Simulation summary

Task: estimate the rev-vdW-DF2 with spin-orbit coupling result for a pair of In₂S₃ monolayers isostructural with α-In₂Se₃ and stacked as AbBcA (lower, fourfold side down) and BaCcB (upper, fourfold side up) (under a vertical pressure of 8 GPa, sites lettered from the bottom, anions in capitals) (remark: not checked against measurements; a layer's own planes slip at some shifts, so it may keep its form only by symmetry).
Answer: mean on-site electrostatic potential of the top layer with respect to that of the bottom layer 28.4 mV